Formula & Space group & Functional & Result \\
\hline
Ga2Mn3Br8 & C2/m & r²SCAN+U+rVV10 & m_e* (DOS) 1.3 m₀; effective conduction band density of states (300 K) 3.8e+19 per cm³; CB1–CB2 separation within the CBM spin channel 0.05 eV; m_h* 1.7 m₀; m_dh* 2.6 m₀; VB effective density of states at 300 K 1e+20 per cm³ \\
Nb2PaRbO8 & P-3m1 & r²SCAN & m_e* (DOS) 25 m₀; effective conduction band density of states (300 K) 3.1e+21 per cm³; gap to the next-higher conduction band 0.19 eV; m_h* 3.8 m₀; m_dh* 9.1 m₀; VB effective density of states at 300 K 6.9e+20 per cm³ \\
PuCe3O8 & Cmmm & r²SCAN & m_e* (DOS) 6.1 m₀; effective conduction band density of states (300 K) 3.8e+20 per cm³; CB1–CB2 separation within the CBM spin channel 0.01 eV; exchange splitting between the conduction band minima of the two spin channels 0.13 eV; m_h* 8.1 m₀; m_dh* 6.8 m₀ \\
Sn2OCN2 & Pccn & r²SCAN & m_e* (DOS) 0.82 m₀; effective conduction band density of states (300 K) 1.9e+19 per cm³; gap to the next-higher conduction band 0.00 eV; m_h* 0.65 m₀; m_dh* 0.67 m₀; VB effective density of states at 300 K 1.4e+19 per cm³ \\
C12H12F6N2O4Si & P21/c & r²SCAN+rVV10 & m_e* (DOS) 4.2 m₀; effective conduction band density of states (300 K) 2.1e+20 per cm³; gap to the next-higher conduction band 0.00 eV; m_h* 30 m₀; m_dh* 18 m₀; VB effective density of states at 300 K 1.9e+21 per cm³ \\
AgSb5O13 & Cmcm & r²SCAN & m_e* (DOS) 0.29 m₀; effective conduction band density of states (300 K) 3.9e+18 per cm³; gap to the next-higher conduction band 0.70 eV; m_h* 13 m₀; m_dh* 16 m₀; VB effective density of states at 300 K 1.6e+21 per cm³ \\
CrMgTlF6 & Ima2 & r²SCAN+U & m_e* (DOS) 7.8 m₀; effective conduction band density of states (300 K) 5.5e+20 per cm³; CB1–CB2 separation within the CBM spin channel 0.49 eV; m_h* 27 m₀; m_dh* 18 m₀; VB effective density of states at 300 K 2e+21 per cm³ \\
PbTlLiCl4 & P21/m & r²SCAN+rVV10 & m_e* (DOS) 1.0 m₀; effective conduction band density of states (300 K) 2.6e+19 per cm³; gap to the next-higher conduction band 0.30 eV; m_h* 2.0 m₀; m_dh* 5.5 m₀; VB effective density of states at 300 K 3.3e+20 per cm³ \\